Crystal	Space group	System	Method	Remark	Result
MnIrCoSn	F-43m	ε_[110] = +1%, uniaxial	CHGNet 0.3.0 (machine-learned potential)	-	strain energy -0.031 meV per atom; axial stress under uniaxial loading (tensile positive) -0.128 GPa
CoPt2Ni9	P-3m1	(0001) biaxial strain, ε = -0.5%	EAM (force field)	-	strain energy 0.687 meV per atom; average in-plane normal stress (+ tensile, − compressive) -1.992 GPa
HgMg2Zn2SeTe4	Cm	(010) biaxial strain, ε = +1%	PBEsol	-	strain energy 1.353 meV per atom; average in-plane normal stress (+ tensile, − compressive) 0.756 GPa
corundum-type Mg4Ta2O9	-	(0001) biaxial strain, ε = +0.75%	r2SCAN	-	strain energy 1.200 meV per atom; average in-plane normal stress (+ tensile, − compressive) 2.724 GPa
stannite Cu2ZnGeSe4	I-42m	+1% biaxial strain in the (100) plane	PBEsol	-	strain energy 1.042 meV per atom; average in-plane normal stress (+ tensile, − compressive) 0.781 GPa
Ga2S3	I4_1md	+2% [001] uniaxial strain, lateral dimensions fixed	PET-OMat-S+D3(BJ) (machine-learned potential)	-	strain energy 1.415 meV per atom; axial stress under uniaxial loading (tensile positive) 0.950 GPa
β-MoGe2	-	ε_[110] = +0.8%, uniaxial	MACE-MPA-0 (machine-learned potential)	-	strain energy 0.987 meV per atom; axial stress under uniaxial loading (tensile positive) 2.472 GPa
CsVN2	Fd-3m	+1% [110] uniaxial strain, lateral dimensions fixed	PBEsol	-	strain energy 0.894 meV per atom; axial stress under uniaxial loading (tensile positive) 1.783 GPa
Rb3KCa2Pb2	Pm	+1.5% biaxial strain in (100), no Poisson relaxation	PBEsol	-	strain energy 1.264 meV per atom; average in-plane normal stress (+ tensile, − compressive) 0.311 GPa
Ag9Cu	C2/m	ε_[001] = +2%, uniaxial	EAM (force field)	-	strain energy 1.449 meV per atom; axial stress under uniaxial loading (tensile positive) 1.330 GPa
Ni3HgAlGa	Pmmm	+1% biaxial strain in the (001) plane, other dimensions held	MACE-MPA-0 (machine-learned potential)	-	strain energy 2.320 meV per atom; average in-plane normal stress (+ tensile, − compressive) 2.687 GPa
AlGa4NP4	R3m	(0001) biaxial strain, ε = -1.5%	LDA	-	strain energy 5.441 meV per atom; average in-plane normal stress (+ tensile, − compressive) -3.326 GPa
Rb2LiAuH6	I4/mmm	ε_[100] = -1%, uniaxial	PBEsol	-	strain energy 0.192 meV per atom; axial stress under uniaxial loading (tensile positive) -0.296 GPa
Zr4SnC2Se	P-6m2	(0001) biaxial strain, ε = -0.75%	SevenNet-l3i5 (machine-learned potential)	-	strain energy 1.372 meV per atom; average in-plane normal stress (+ tensile, − compressive) -1.720 GPa
Ba4Hf3S10	I4/mmm	+1.2% shear, axes [100] and [001]	MACE-MPA-0+D3(BJ) (machine-learned potential)	-	strain energy 0.249 meV per atom; shear component of the stress tensor 0.266 GPa
U2TlSe6	Immm	(001) biaxial strain, ε = +2.4%	r2SCAN	doubtful	strain energy 8.776 meV per atom; average in-plane normal stress (+ tensile, − compressive) 2.086 GPa